Formula & Space group & System & Functional & Result \\
\hline
PtPd$_2$Ag$_6$ & C2/m & Au substitutional on Ag (next to 8 Ag, 1 Pd and 3 Pt), 4.17% Au & r2SCAN & a-axis length 8.966 Å; cell length b 4.063 Å; unit-cell edge length c 8.534 Å; ⟨d$_{NN}$⟩ (dopant site, 12-fold coordination) 2.862 Å; volumetric strain based on volume per atom 0.075 % \\
4H-SiC & - & Cd substitutional on Si (site 2 of 2), 1 in 16 & r2SCAN & a-axis length 3.098 Å; unit-cell edge length c 10.25 Å; ⟨d$_{NN}$⟩ (dopant site, 4-fold coordination) 2.166 Å; volumetric strain based on volume per atom 3.106 % \\
Zr$_3$Cu$_4$Ge$_2$ & P31m & - & r2SCAN & a-axis length 6.410 Å; unit-cell edge length c 4.004 Å \\
Y$_2$RhSi$_3$ & P6$_3$/mmc & Hf substitutional on Y (next to 12 Si), 1 in 8 & r2SCAN & a-axis length 8.115 Å; unit-cell edge length c 7.810 Å; ⟨d$_{NN}$⟩ (dopant site, 12-fold coordination) 3.019 Å; volumetric strain based on volume per atom -2.541 % \\